DFT results

[transition-state theory on ωB97M-V//r2SCAN+rVV10] SiO2 (amorphous, dried, strained exposed Si, 1.4 free OH/nm²), reaction PH2(tBu) → PH(tBu)* + H* (opening one of the surface's Si-O bonds; PH2(tBu) = (tert-butyl)phosphine), 1.45 nm² supercell, gas pressure 10 Pa (remark: r2SCAN+rVV10 missed its lab check on sticking probabilities; one patch of a glass that a learned potential made; the slab has a lower form; with estimated vibrations): log10(k/s⁻¹) from the adsorbed state at 250 °C = 0.7